Simulation summary

LiBF4 (lithium tetrafluoroborate) (P3121, no. 152) by r²SCAN -> ωLO,max 1162 cm^-1
KNdTe4 (P4/nbm, no. 125), at 300 kelvin by r2SCAN+rVV10 -> median velocity of phonons carrying heat along the best-conducting direction 1.4 km s⁻¹, median relaxation time of heat-carrying phonons along the highest-κ direction 9.8 ps
AsCaLaS (R3m, no. 160) by r2SCAN+rVV10 and r2SCAN (remark: signs depend on the cell's orientation) -> piezoelectric coefficient d15 -0.4 pC/N, piezoelectric coefficient d22 0.4 pC/N, piezoelectric coefficient d31 1.3 pC/N, piezoelectric coefficient d33 -1.7 pC/N
spinel lithium tetrachlorozincate, hole carriers by r2SCAN + spin-orbit coupling -> (PF/τ)_max (300 K) 23 ×10¹⁰ W/(m K² s), (PF/τ)_max (600 K) 38 ×10¹⁰ W/(m K² s), (PF/τ)_max (900 K) 46 ×10¹⁰ W/(m K² s)
BaCuScSe3 (Cmcm) by r2SCAN + spin-orbit coupling (remark: The undoped crystal's own electrons and holes change the coefficient by 10 μV/K or more up to 10¹⁸ per cm³ at 900 K, and the second set's often at heavier doping and lower temperature too. Those values hang on the gap, and on giving electrons and holes the same relaxation time. r2SCAN usually makes a gap too narrow. HSE06 gives these bands a gap of 1.37 eV) -> intrinsic Saa(600 K) -63 μV/K, intrinsic Saa(900 K) -116 μV/K, Seebeck tensor component Sbb at 600 K without doping -175 μV/K, Seebeck tensor component Sbb at 900 K without doping -143 μV/K, Sc (undoped, 600 K) 240 μV/K, Sc (undoped, 900 K) 208 μV/K
HfP2 (hafnium diphosphide) (Pnma, no. 62) by HSE06 + spin-orbit coupling -> relaxation-time-normalized electrical conductivity of the undoped crystal parallel to the a axis at 300 K 110 ×10¹⁸ per Ω m s, relaxation-time-normalized electrical conductivity of the undoped crystal parallel to the a axis at 600 K 110 ×10¹⁸ per Ω m s, relaxation-time-normalized electrical conductivity of the undoped crystal parallel to the a axis at 900 K 110 ×10¹⁸ per Ω m s, relaxation-time-normalized electrical conductivity of the undoped crystal parallel to the b axis at 300 K 78 ×10¹⁸ per Ω m s, relaxation-time-normalized electrical conductivity of the undoped crystal parallel to the b axis at 600 K 81 ×10¹⁸ per Ω m s, relaxation-time-normalized electrical conductivity of the undoped crystal parallel to the b axis at 900 K 86 ×10¹⁸ per Ω m s
NaNbSe2 (P63/mmc, no. 194) by r²SCAN -> centre of the most intense infrared absorption band 210 cm^-1, infrared intensity IIR of the strongest IR-active phonon 165 km/mol, sum of IR intensities 253 km/mol, ωLO,max 310 cm^-1
C24H20BNa (sodium tetraphenylborate) (I-42m, no. 121) by r2SCAN and r2SCAN+rVV10 (remark: has imaginary modes) -> static k value 4
As2CaCu4 (R-3m, no. 166), hole carriers by HSE06 + spin-orbit coupling -> S at carrier concentration 1e+18 cm⁻³ and T = 300 K -12 μV/K, S at carrier concentration 1e+19 cm⁻³ and T = 300 K -12 μV/K, S at carrier concentration 1e+20 cm⁻³ and T = 300 K -13 μV/K, S at carrier concentration 1e+21 cm⁻³ and T = 300 K -12 μV/K
AlBa4O8Sb (Cmmm, no. 65), at 300 kelvin by r²SCAN -> cutoff frequency for 50% of the phonon heat transport 53 cm^-1, cutoff frequency for 90% of the phonon heat transport 245 cm^-1
LaMoO4 (C2/c, no. 15) by PBEsol+U -> ωLO,max 795 cm^-1
Bi2Mg4O9 (P-3c1, no. 165) by r²SCAN (remark: without LO-TO splitting) -> highest-frequency Γ mode without LO–TO splitting 646 cm^-1
B6CrInO18Sr6 (R-3, no. 148), at 300 kelvin by r2SCAN+U -> phonon thermal conductivity in the a direction inside one 100 nm grain 2.0 W/m-K, κL along b in a single 100 nm grain 2.0 W/m-K, κL along c in a single 100 nm grain 2.3 W/m-K
Ca2Pb (dicalcium plumbide) (Pnma, no. 62), at 600 kelvin by r²SCAN -> cutoff frequency for 50% of the phonon heat transport 28 cm^-1, cutoff frequency for 90% of the phonon heat transport 104 cm^-1
SrSiF6 (R-3m), holes by HSE06 + spin-orbit coupling -> S at carrier concentration 1e+18 cm⁻³ and T = 900 K 779 μV/K, S at carrier concentration 1e+19 cm⁻³ and T = 900 K 580 μV/K, S at carrier concentration 1e+20 cm⁻³ and T = 900 K 383 μV/K, S at carrier concentration 1e+21 cm⁻³ and T = 900 K 191 μV/K
Ba3O5Sn (I4/mcm, no. 140), hole carriers by HSE06 + spin-orbit coupling -> (PF/τ)_max (300 K) 44 ×10¹⁰ W/(m K² s), (PF/τ)_max (600 K) 77 ×10¹⁰ W/(m K² s), (PF/τ)_max (900 K) 91 ×10¹⁰ W/(m K² s)
o-erbium manganite, at 300 kelvin by r2SCAN+U -> frequency at 50% cumulative lattice thermal conductivity for 100 nm grains 80 cm^-1, frequency at 90% cumulative lattice thermal conductivity for 100 nm grains 415 cm^-1
B-tantalum pentoxide, electron transport by r2SCAN + spin-orbit coupling -> S at carrier concentration 1e+18 cm⁻³ and T = 600 K -800 μV/K, S at carrier concentration 1e+19 cm⁻³ and T = 600 K -602 μV/K, S at carrier concentration 1e+20 cm⁻³ and T = 600 K -404 μV/K, S at carrier concentration 1e+21 cm⁻³ and T = 600 K -207 μV/K
BK3P2 (C2/c, no. 15) by r2SCAN+rVV10 -> ω_max 1179 cm^-1, highest LO phonon frequency at Γ 1179 cm^-1, average phonon frequency 220 cm^-1, Debye temperature from the mean lattice vibrational frequency 423 K, width of the widest forbidden frequency range between phonon bands 624 cm^-1, ZPE 41.0 meV per atom
Cu2GaInO4 (P-3m1, no. 164) by r²SCAN -> one-dimensional rms displacement of Cu atoms at 298 K 0.111 Å, one-dimensional rms displacement of In atoms at 298 K 0.073 Å, one-dimensional rms displacement of Ga atoms at 298 K 0.073 Å, one-dimensional rms displacement of O atoms at 298 K 0.078 Å
orthorhombic antiperovskite Ca3OSi (Pnma, no. 62), O 1s photoelectron line, reference: IrO2, in space group 136 by r²SCAN -> binding energy relative to the valence band maximum 530.49 eV, core-level shift 0.49 eV, initial-state core-level shift -0.58 eV, relaxation contribution to the binding energy shift 1.07 eV
Ag2HgS2Se2Si (Fmm2, no. 42), electron transport by HSE06 + spin-orbit coupling -> S at carrier concentration 1e+18 cm⁻³ and T = 900 K -420 μV/K, S at carrier concentration 1e+19 cm⁻³ and T = 900 K -231 μV/K, S at carrier concentration 1e+20 cm⁻³ and T = 900 K -101 μV/K
Bi4Th3 (I-43d, no. 220) by r2SCAN+rVV10 (remark: without LO-TO splitting) -> highest-frequency Γ mode without LO–TO splitting 121 cm^-1
Cr2HfO9Sr3 (C2, no. 5) by r2SCAN+U and HSE06 (remark: signs depend on the cell's orientation) -> piezoelectric tensor component e14 0.30 C/m2, piezoelectric tensor component e16 -0.35 C/m2, piezoelectric tensor component e21 -0.25 C/m2, piezoelectric tensor component e22 -1.07 C/m2, piezoelectric tensor component e23 -0.07 C/m2, piezoelectric tensor component e25 0.31 C/m2